- shorted BaTiO3-based FeCAP (P4mm phase, (001) orientation) with Pt(001) electrodes, 17 cation planes, terminated in BaO, fcc platinum electrodes lattice-matched to the film, ideally abrupt single domain, all top-interface outermost cations Pb-substituted, polarization directed away from the top interface, numbering from the interface P points away from: r²SCAN+rVV10 (remark: not checked against measurements) DOS(E_F) of cation plane 13 1.2e-06 per eV per cation, DOS(E_F) of cation plane 14 0.00044 per eV per cation, DOS(E_F) of cation plane 15 0.00010 per eV per cation, DOS(E_F) of cation plane 16 0.0074 per eV per cation, DOS(E_F) of cation plane 17 0.014 per eV per cation